Within r2SCAN, MoPd3Se8 [R-3] is found to have an enthalpy of formation of -0.31 eV/atom.
Within HSE06+D3(BJ), Sb2SeS3 [Cm] is found to have an enthalpy of formation of -0.31 eV/atom.